Calculations on Na<sub>2</sub>SnGeI<sub>6</sub> in R3 with HISS (remark: doubtful: this method may have relaxed the cell to another structure than the given one) yield a theoretical min. direct gap of 2.799 eV. With MS1, we obtain for ScTiAl6 in P-6m2 a mean atomic volume of 16.6 Å3/atom. Calculations on MgCdS<sub>2</sub> in P3m1 (-1% [1-100] uniaxial strain) with optB86b-vdW yield a theoretical VBM–CBM gap of 1.88 eV. Calculations on Mg<sub>4</sub>STe<sub>2</sub>Se in Pm with LDA+SOC yield a VRH shear modulus G of 14.36 GPa, a Hill-averaged Young's modulus of 38.94 GPa, a maximum zone-centre phonon frequency ω<sub>max</sub> of the modelled cell of 334.4 cm-1, a mixing enthalpy with respect to Amm2 Mg<sub>4</sub>STe<sub>3</sub> and Amm2 Mg<sub>4</sub>SSe<sub>3</sub> of 15.66 meV/atom, a Poisson's ratio from the Hill-averaged bulk and shear moduli of 0.356 and a longitudinal sound velocity v<sub>l</sub> (polycrystalline) of 4.293 km/s. Calculations on Zr<sub>2</sub>Pd in Fmmm with LAK yield a mean density of states in a window of roughly ±0.4 eV centred on E<sub>F</sub> of 0.641 states/eV per atom. Calculations on Mo<sub>2</sub>SSe<sub>3</sub> in C2/m with rVV10 yield a mean atomic volume of 20.7 Å3/atom. With r2SCAN, we obtain for CuAgP in F-43m a mean atomic volume of 16.1 Å3/atom. Calculations on CoCu5 in P4/mmm (on the lattice of CoPt5) with r2SCAN yield a mean density of states in a window of roughly ±0.2 eV centred on E<sub>F</sub> of 0.468 states/eV per atom, a spin polarization near E<sub>F</sub> of -28.34 % and a largest single-site spin moment (m<sub>max</sub>) of 2.189 Bohr magnetons. Calculations on ScIn<sub>3</sub>AlN<sub>5</sub> in R3m (+1% [1-100] uniaxial strain) with PBEsol yield a lowest Γ-point phonon frequency excluding acoustic modes (imaginary reported as negative) of 53.38 cm-1. Calculations on CdInAsS in R3m with vdW-DF2 (remark: without LO-TO splitting) yield a highest Γ-point phonon frequency of 232 cm-1. Calculations on Fr<sub>3</sub>CsCuBr<sub>3</sub> in Amm2 with r2SCAN yield an E<sub>form</sub> of -1.38 eV/atom. With r2SCAN, we obtain for Ag2LaYSe4 in P2/m a calculated density of 6.257 g cm⁻³, an average nearest-neighbor distance of 2.907 angstrom, a unit-cell edge length a of 6.851 angstrom, a cell parameter along the b axis of 4.270 angstrom, a lattice parameter c of 7.415 angstrom and an angle β between the conventional lattice vectors a and c of 111.7 deg.